DFT results

[BLYP] GeSi5 (P-6m2), neutral silicon vacancy (V_Si) (site 5 of 5), 48-site supercell, μ_Si at the Si-rich limit (remark: doubtful: it includes the strain energy of another functional's geometry): defect formation enthalpy ΔH_f = 2.41 eV
[DFT (PBEsol)] Mg2Pb5S7 (C2/m), neutral sulfur vacancy (V_S) (site 3 of 4), 42 atoms per supercell, pure elements as reference: defect formation enthalpy ΔH_f = 1.89 eV
[DFT (PBEsol)] Fe2GaSi (P4/mmm), neutral interstitial nitrogen atom (N_i), 32 atoms per supercell, pure elements as reference: defect formation enthalpy ΔH_f = 0.70 eV
[HSE06 hybrid DFT] La3IrAu (Cmcm), neutral iridium vacancy (V_Ir), 30 atoms per supercell, pure elements as reference (remark: doubtful: it includes the strain energy of another functional's geometry): defect formation enthalpy ΔH_f = 2.37 eV
[DFT (PBEsol)] GaAlPSb (P2/m), neutral phosphorus on the antimony site (P_Sb), 32 atoms per supercell, pure elements as reference: defect formation enthalpy ΔH_f = -0.85 eV
[HSE06 hybrid DFT] NiBi2O6 (Pnnm), neutral interstitial bismuth (Bi_i), 36 atoms per supercell, pure elements as reference (remark: doubtful: it includes the strain energy of another functional's geometry): defect formation enthalpy ΔH_f = -2.44 eV
[HSE06 hybrid DFT] RbAlS2 (C2), neutral sulfur vacancy (V_S) (4-fold site), 32 atoms per supercell, pure elements as reference (remark: doubtful: it includes the strain energy of another functional's geometry): defect formation enthalpy ΔH_f = 3.65 eV
[r2SCAN meta-GGA] Ir2Co5Ni3 (Cm), neutral Ni vacancy (site 2 of 3), 30-atom cell, from the pure elements: defect formation enthalpy ΔH_f = 1.74 eV